{"compound": "Si0.5Ge0.5(100), with OH on each dimer's Si and H on its Ge, on alternate sides of the row versus amorphous SiO2 with 4.1 OH per nm²", "system": "initial uptake of RuO4 with no inhibitor, precursor at 10 Pa", "method": "transition-state theory on rev-vdW-DF2//r2SCAN+rVV10 (no better than guessing on published processes)", "remark": "this method missed its lab check on sticking probabilities; first steps on ideal surfaces, not a film's selectivity; one patch of a glass that a learned potential made; the limits are for a further step that takes 1 s or no time; the slab has a lower form; this approach missed its lab check on selectivity", "lower limit of log10 of the uptake rate on hydroxylated SiGe over that on SiO2 (150 °C)": 12.2, "lower limit of log10 of the uptake rate on hydroxylated SiGe over that on SiO2 (250 °C)": 10.7, "lower limit of log10 of the uptake rate on hydroxylated SiGe over that on SiO2 (350 °C)": 9.6, "upper limit of log10 of the uptake rate on hydroxylated SiGe over that on SiO2 (150 °C)": 24.7, "upper limit of log10 of the uptake rate on hydroxylated SiGe over that on SiO2 (250 °C)": 23.1, "upper limit of log10 of the uptake rate on hydroxylated SiGe over that on SiO2 (350 °C)": 21.9}